We ran detailed balance with unit sticking on RPBE//rev-vdW-DF2 on Al(N(CH3)2)2F/RuAl(110) (Al/Ru termination) (remark: the same calculation in rev-vdW-DF2 missed its lab check on binding energies) and found that its log10 of the thermal desorption rate constant k_des in s⁻¹ at 200 °C is 7.8, its log10 of the thermal desorption rate constant k_des in s⁻¹ at 300 °C is 9.8 and its log10 of the thermal desorption rate constant k_des in s⁻¹ at 400 °C is 11.2.
When Al(CH2CHCH2)Cl2* on Al-terminated NiAl(100) is calculated with detailed balance with unit sticking on optB88-vdW//rev-vdW-DF2 (remark: the same calculation in rev-vdW-DF2 missed its lab check on binding energies), the log10 of the thermal desorption rate constant k_des in s⁻¹ at 200 °C is -15.5, the log10 of the thermal desorption rate constant k_des in s⁻¹ at 300 °C is -9.4 and the log10 of the thermal desorption rate constant k_des in s⁻¹ at 400 °C is -5.1.
We ran detailed balance with unit sticking on RPBE//rev-vdW-DF2 on AlBrCl2 adsorbed on Al-terminated D023-ZrAl3(110) (remark: the same calculation in rev-vdW-DF2 missed its lab check on binding energies) and found that its log10 of the thermal desorption rate constant k_des in s⁻¹ at 200 °C is 3.0, its log10 of the thermal desorption rate constant k_des in s⁻¹ at 300 °C is 5.4 and its log10 of the thermal desorption rate constant k_des in s⁻¹ at 400 °C is 7.1.
We ran detailed balance with unit sticking on r2SCAN+rVV10//rev-vdW-DF2 on C2H6 adsorbed on Al/Cu-terminated θ-CuAl2(101) (remark: the same calculation in rev-vdW-DF2 missed its lab check on binding energies) and found that its log10 of the thermal desorption rate constant k_des in s⁻¹ at 200 °C is 11.9, its log10 of the thermal desorption rate constant k_des in s⁻¹ at 300 °C is 12.1 and its log10 of the thermal desorption rate constant k_des in s⁻¹ at 400 °C is 12.2.
We ran detailed balance with unit sticking on rev-vdW-DF2 on adsorbed Al(C2H5)3 on the Al/Cu-terminated (001) facet of the η2 phase of CuAl (lattice parameters a > c > b) (remark: this method missed its lab check on binding energies; some starts fell apart, so it may be short-lived) and found that its log10 of the thermal desorption rate constant k_des in s⁻¹ at 200 °C is 3.3, its log10 of the thermal desorption rate constant k_des in s⁻¹ at 300 °C is 5.9 and its log10 of the thermal desorption rate constant k_des in s⁻¹ at 400 °C is 7.7.
We ran detailed balance with unit sticking on RPBE//rev-vdW-DF2 on HCN adsorbed on Al-terminated Ni2Al3(10-11) (remark: the same calculation in rev-vdW-DF2 missed its lab check on binding energies) and found that its log10 of the thermal desorption rate constant k_des in s⁻¹ at 200 °C is -0.8, its log10 of the thermal desorption rate constant k_des in s⁻¹ at 300 °C is 2.4 and its log10 of the thermal desorption rate constant k_des in s⁻¹ at 400 °C is 4.5.